Ru (0001), bare, reaction benzaldehyde → C7H5O* + H* (by C-H scission), 1.01 nm² cell | r2SCAN+rVV10 (remark: not checked against measurements) | reaction energy (from the separated reactants to the adsorbed products): -3.93 eV
CH3C(CH2)CH3* + O* -> CH3C(CH2)CH2* + OH* on Mo (111) | r2SCAN+rVV10//rev-vdW-DF2 (remark: not checked against measurements) | reaction energy (each species adsorbed separately): 0.18 eV